Crystal	System	Theory	Remark	Shift of the onset of the O K-edge absorption (relative to the same atom without the defect) [eV]	Shift of the centroid of the O K-edge absorption (relative to the same atom without the defect) [eV]
amorphous InGaZnO4	O atom (neighbours Zn at 1.86 Å (which has 3 O), Ga at 1.87 Å (4 O), Ga at 1.91 Å (4 O); 2.46 Å from the defect) at an O vacancy (charge 0; the missing O was bonded to 2 Ga and 2 Zn; nearest metals Ga at 1.4 Å, Zn at 1.6 Å, Zn at 2.3 Å, Ga at 2.4 Å and Zn at 3.5 Å)	r²SCAN with half a core hole	such values missed their lab check; a learned potential made the glass	0.04	-0.07